First-principles data

[PBEsol] 6H-BaFeO₃, substitutional B impurity at the O site (B_O) (site 1 of 2), 1 out of 18 (remark: doubtful): substitution energy = 1.82 eV
[PBEsol] V3Ir5 (Amm2), Pd substituting for Ir (site 2 of 3), 1 in 20: density of states within about 0.4 eV of the Fermi level = 0.836 states/eV per atom
[r2SCAN] Mg₂Pd₅Pt₇Sc₂ (No. 121): density = 13.68 g/cm³, mean distance to the nearest neighbour = 2.782 Å, lattice constant a = 5.608 Å, lattice constant c = 15.71 Å, mean distance from Pd to its 12 nearest neighbours = 2.794 Å, mean distance from Pt to its 12 nearest neighbours = 2.796 Å
[r2SCAN] GeS₂SiY₄ (No. 119): density of states within about 0.2 eV of the Fermi level = 0.157 states/eV per atom
[SOGGA] As₂Hf₆Pd (No. 157), substitutional Zr impurity at the Hf site (Zr_Hf) (4-fold site), 1 out of 18: density of states within about 0.4 eV of the Fermi level = 0.607 states/eV per atom
[HSE06] ordered chalcopyrite P₂SnZn, substitutional Co impurity at the Sn site (Co_Sn), 1 out of 8: calculated gap between filled and empty levels = 0.000 eV, net spin moment of the cell = 1 μB, largest spin moment on one atom = 1.761 μB
[HSE06] HgSeTeZn (No. 160), neutral missing Hg atom (V_Hg) (next to 3 Se and 1 Te), periodic cell with 32 atoms: calculated widest gap near the Fermi level = 0.948 eV, calculated gap between filled and empty levels = 0.000 eV
[MN15-L] CdCu₄O₈Zn (No. 216): magnetic moment = 0.57 μB per atom
[rVV10] CoSe (R-3m), sheet, 1 layer: work function = 4.54 eV
[HSE03] Ba₃Mg₂(101) slab (No. 123), 12.6 Å slab (remark: doubtful: it includes the strain energy of another functional's geometry): surface energy = 0.45 J/m²
[PBEsol+D3] Ba₂O₆SSi₂Zn (No. 1), large pair separation (remark: doubtful: it includes the strain energy of another functional's geometry): interaction energy of the pair (negative for attraction) = 0.345 eV
[PBEsol] Ba2LaTaO6 (R-3), Se substituting for O, 1 in 18: substitution energy = 3.45 eV
[r2SCAN] CoPdPtV (No. 119) (remark: doubtful): density of states within about 0.4 eV of the Fermi level = 0.671 states/eV per atom, spin polarisation near the Fermi level = -54.37 %, largest spin moment on one atom = 1.879 μB
[HISS] La₃Ni₂RhSn₃ (No. 189): density of states within about 0.2 eV of the Fermi level = 0.271 states/eV per atom
[HSE06] AuBr₄Fr₅(100) slab (No. 139), 10.3 Å slab: calculated smallest direct gap = 3.178 eV
[r2SCAN] IrO₄Ru(110) slab (No. 109), 4.5 Å slab: density of states within about 0.2 eV of the Fermi level = 0.793 states/eV per atom
[r2SCAN] La₂Pd₆Sn (No. 164): volume = 20.0 Å³ per atom
[TPSS] Zr2TaGe6 (C222) (remark: doubtful: it includes the strain energy of another functional's geometry): energy of mixing from ZrGe2 and TaGe2 in the P6222 structure = -9.624 meV/atom
[HSE06] CaPRu(100) slab (No. 129), 12.1 Å slab: calculated band gap = 0.00 eV
[PBEsol] BaCd₂Cs₂O₄ (No. 12) (remark: without LO-TO splitting): highest zone-center phonon = 478 cm⁻¹
[r2SCAN] A15 GeMo₃, substitutional Pd impurity at the Ge site (Pd_Ge), 1 out of 8: density of states within about 0.4 eV of the Fermi level = 0.481 states/eV per atom
[PBEsol] ScZn3GaO6 (R3m), neutral Zn vacancy (site 3 of 3), 33-atom cell (remark: doubtful: the moment doesn't fit the electron count, so bands are partly filled on this k-mesh): net spin moment of the cell = 1.824 μB, largest spin moment on one atom = 0.386 μB
[r2SCAN] Ce₂MgNi₂(100) slab (No. 127), 3.7 Å slab: surface energy = 1.09 J/m²
[BEEF-vdW] Ge₃InIr₄Sr₂ (No. 115): density of states within about 0.4 eV of the Fermi level = 0.448 states/eV per atom